Simulation summary

Q: What does DFT-r2SCAN give for an O atom (bonded to 3 Zn; 2.62 Å from the defect) at an O vacancy holding one H (charge +1; as H on metal; the missing O was bonded to 2 In and 2 Zn; nearest metals Zn at 2.0 Å, In at 2.2 Å, Zn at 2.2 Å, In at 2.3 Å and Ga at 3.7 Å) in amorphous InGaZnO_x (In/Ga/Zn molar ratio 5/1/6) (remark: not checked against measurements; a learned potential made the glass; without the cell's charged background, about 0.2 eV higher per unit of positive charge; with the core hole its sign may differ)?
A: The initial-state O 1s binding-energy shift (relative to its element's mean in the defect-free film) is -0.54 eV and the initial-state O 1s binding-energy shift (relative to the same atom without the defect) is 0.17 eV.